Task: estimate the r²SCAN+rVV10 on rescaled rev-vdW-DF2 geometries result for a layer of atomic N on the Si-terminated tetragonal WSi2(112) surface (4.8 at./nm² of N) (remark: the same calculation in rev-vdW-DF2 missed its lab check on pure metals).
Answer: average N adsorption energy referenced to gaseous NH3 less 3/2 H2, negative if exothermic 0.03 eV

Q: What does r²SCAN+rVV10 on rescaled rev-vdW-DF2 geometries give for a layer of atomic N on the ferromagnetic Ni(111) surface (4.2 N atoms/nm²) (remark: the same calculation in rev-vdW-DF2 missed its lab check on pure metals)?
A: The average N adsorption energy referenced to gaseous NH3 less 3/2 H2, negative if exothermic is 0.83 eV.

Task: estimate the rev-vdW-DF2 result for a layer of atomic N on the Al/Ni-terminated NiAl(110) surface (10.0 N atoms/nm²) (remark: this method missed its lab check on pure metals; the layer reconstructs the surface, and other reconstructions may be lower; metastable, as a structure with a displaced host atom lies over 1 eV lower).
Answer: average N adsorption energy referenced to gaseous NH3 less 3/2 H2, negative if exothermic 0.85 eV

Q: What does RPBE on rescaled rev-vdW-DF2 geometries give for a layer of atomic N on the Si-terminated NiSi2(111) surface (5.9 N atoms/nm²) (remark: the same calculation in rev-vdW-DF2 missed its lab check on pure metals; the layer reconstructs the surface, and other reconstructions may be lower)?
A: The average N adsorption energy referenced to gaseous NH3 less 3/2 H2, negative if exothermic is 1.32 eV.